{"formula": "K3BaNb2Mo2O12", "sg": "Fdd2", "case": "double counting: following, bands: pbesol, kelvin: 600", "xc": "PBEsol+DMFT at 600 K, paramagnetic", "DMFT bandgap E_g in the PM phase [eV]": 0.0, "DMFT mass enhancement": 1.40, "coefficient of the T-linear electronic heat capacity per formula unit in DMFT [mJ/(mol K²)]": 22.7, "largest persistent on-site moment along one axis in the paramagnetic DMFT solution [μB]": 0.44, "largest DMFT instantaneous on-site magnetic moment (z component) [μB]": 1.69}
{"formula": "LuReN3", "sg": "Pnma", "xc": "r²SCAN", "V/N [Å3/atom]": 11}
{"formula": "Bi2CoSnO6", "sg": "R3", "xc": "r2SCAN+U+rVV10", "maximum local magnetic moment [μB]": 2.59, "J_s [T]": 0.00, "E(lowest non-FM order) − E(FM) [meV per magnetic atom]": -3}
{"formula": "CdZnS2", "sg": "Pmc21", "xc": "HSE06", "calculated electronic band gap [eV]": 2.6}